DFT-r2SCAN gives a Zn atom (bonded to 4 O; 2.59 Å from the defect) at interstitial H (charge -1; as a hydroxyl; nearest metals Zn at 2.1 Å, In at 2.4 Å, Zn at 2.5 Å, Zn at 2.6 Å and Zn at 2.9 Å) in amorphous In-Ga-Zn oxide (In:Ga:Zn = 5:1:6) (remark: such values missed their lab check; a learned potential made the glass; the structure isn't a minimum in HSE06; it may ionize in a larger cell; metals trap two of the electrons, and in HSE06 such forms are almost never as stable as charge +1; includes a lasting rearrangement of the glass) a quadrupole coupling C_Q of ⁶⁷Zn of -24.6 MHz and a field-gradient asymmetry η of 0.58. HSE06 on r2SCAN geometries gives a Zn atom (bonded to 4 O; 3.57 Å from the defect) at an O vacancy (charge 0; the missing O was bonded to 1 In, 2 Ga and 1 Zn; nearest metals Ga at 1.7 Å, Ga at 1.7 Å, Zn at 1.8 Å, In at 2.7 Å and Ga at 3.2 Å) in In-Ga-Zn oxide (amorphous, 1:3:6 metal atomic ratio) (remark: such values missed their lab check; a learned potential made the glass) a quadrupole coupling C_Q of ⁶⁷Zn of 42.7 MHz.